HSE06 run on HgZnSTe (P63mc, #186), substitutional I on the Te site (I_Te), 1/8 substitution (remark: doubtful: it includes the strain energy of another functional's geometry) finished: substitution energy = 0.53 eV
SG4 run on Y5PtTe4 (Fmmm, #69), substitutional Lu on the Y site (Lu_Y) (next to 6 Te), 1/15 substitution (remark: doubtful: it includes the strain energy of another functional's geometry) finished: substitution energy = 0.45 eV
SevenNet-l3i5 (machine-learned potential) run on Ta2FeB2 (P4/mbm, #127), substitutional Ga on the B site (Ga_B), 1/12 substitution (remark: doubtful: it relaxed to a cell whose proportions differ from the given one's by over 8%) finished: substitution energy = 2.86 eV
r2SCAN run on SnGeSi2O8 (P2/m), Sb substituting for Sn, 1 in 4 (remark: doubtful) finished: substitution energy = 3.05 eV
r2SCAN+rVV10 run on RbKSb2S4 (C2), Sn substituting for Sb (site 2 of 2), 1 in 8 finished: substitution energy = 0.24 eV
PET-OMat-S (machine-learned potential) run on Ca2Pd2Ag (C2/m, #12), substitutional Cd on the Ag site (Cd_Ag), 1/6 substitution finished: substitution energy = -0.28 eV
r2SCAN+D3(BJ) run on Zn2GeO4 (I41/amd, #141), substitutional Bi on the Ge site (Bi_Ge), 1/4 substitution (remark: doubtful: it includes the strain energy of another functional's geometry) finished: substitution energy = 3.12 eV
r2SCAN+SOC run on C40 MoSi2, substitutional Na on the Si site (Na_Si), 1/18 substitution (remark: doubtful: it includes the strain energy of another functional's geometry) finished: substitution energy = 2.77 eV
HSE06 run on Ag3BiSe4 (Pmn21), Cl substituting for Se (site 1 of 3), 1 in 16 (remark: doubtful: it includes the strain energy of another functional's geometry) finished: substitution energy = -1.09 eV
r2SCAN run on Pb4Sn4Se3Te5 (Cm, #8), substitutional Bi on the Pb site (Bi_Pb) (site 1 of 3), 1/8 substitution finished: substitution energy = 1.30 eV
PBEsol run on hexagonal WC, substitutional vanadium on the W site, 1/18 substitution finished: substitution energy = 0.16 eV
r2SCAN run on ordered PbS0.25Se0.75 (Cmmm, #65), substitutional Te on the Se site (Te_Se) (site 1 of 2), 1/12 substitution finished: substitution energy = 0.57 eV
SG4 run on Ti3AlC (C2/m, #12), substitutional Au on the Ti site (Au_Ti), 1/21 substitution (remark: doubtful: it includes the strain energy of another functional's geometry) finished: substitution energy = 2.07 eV
LDA run on ilmenite-type ZnSiO3 (R-3), Ge substituting for Si, 1 in 8 (remark: doubtful: it includes the strain energy of another functional's geometry) finished: substitution energy = 3.22 eV
optB86b-vdW run on La2ScIr4Sb3 (C222, #21), substitutional Cu on the Ir site (Cu_Ir) (site 1 of 3), 1/12 substitution (remark: doubtful: it includes the strain energy of another functional's geometry) finished: substitution energy = 0.23 eV
r2SCAN run on ScNi2B (P3212, #153), substitutional Pd on the Ni site (Pd_Ni), 1/18 substitution finished: substitution energy = -0.09 eV